Simulation summary

| Formula | Case | Functional | Remark | Isotropic HFCC of ²⁹Si [MHz] | ²⁹Si anisotropic HFCC A_aniso (A∥ = A_iso + 2A_aniso) [MHz] |
|---|---|---|---|---|---|
| 4H-CSi | pair made of vanadium replacing Si and Cl replacing C, 4H polytype, charge 0, spin 1, on the quasi-cubic site of C and the quasi-cubic site of Si, about Cs symmetry, nucleus: Si with 4 C at 1.84 to 1.93 Å, 2.7 Å from the atom with the most spin, mean of 2 alike | r2SCAN on HSE06 geometries | the isotropic part lacks core polarization | -18.6 | -0.82 |